compound  space group  case  method  remark  pressure coefficient of the (-1/-2) charge transition level with respect to the valence band edge [meV/GPa]  pressure derivative of the (-1/-2) level depth below the conduction-band minimum [meV/GPa]
alpha-quartz SiO₂  P3₂21, trigonal  gallium-carbon pair (Ga_{Si}–C_{O}), ground-state configuration in each charge state  r²SCAN  the pair may not be bound; depends on the cell's size; not checked against measurements  -115  209